VTiGe$_2$Si$_2$ (C2, No. 5), (100) slab, film thickness 6.3 Å by r²SCAN (remark: doubtful: it includes the strain energy of another functional's geometry) → surface energy 1.69 J/m2
ilmenite lithium metaniobate, (0001) slab, film thickness 14.2 Å by GGA-PBEsol → electron affinity 2.76 eV; vs measured: LiNbO3 (R3c): electron affinity = 1.5 eV